DFT results

Task: estimate the r2SCAN result for InNbO3 [R3].
Answer: total magnetic moment per atom 0.0 μB per atom

Task: estimate the r2SCAN+rVV10 result for Nb3CsTe3 [P21/m, No. 11] (NSP calculation).
Answer: formation enthalpy -0.7 eV/atom

Task: estimate the r2SCAN result for ussingite (Na2AlSi3O9H).
Answer: calculated smallest direct gap 5.42 eV

Task: estimate the r2SCAN result for OsNbHfB [Amm2, No. 38].
Answer: density 13.70 g/cc, decomposition energy ΔE_d (compound minus competing phases) 100 meV atom⁻¹, cohesion energy 7.49 eV/atom and N(E_F) 0.21 per eV per atom

Task: estimate the r2SCAN+U result for iron(III) oxide [C2/m, No. 12].
Answer: density 4.83 g/cc and decomposition energy ΔE_d (compound minus competing phases) 66 meV atom⁻¹
As measured, Fe2O3 (hematite, R-3c) has a density of 5.25 g/cm³.

Task: estimate the r2SCAN result for CuNi2Cl7 [P2/c].
Answer: cell volume per atom 25 Å³/atom

Task: estimate the PBE result for MoKF4 [Immm, No. 71].
Answer: highest magnetic moment on any atom 0.55 Bohr magnetons and net magnetization 0.11 T

Q: What does r2SCAN give for BeFeB [P4/nmm, No. 129]?
A: The total magnetic moment per atom is 0.0 μB per atom.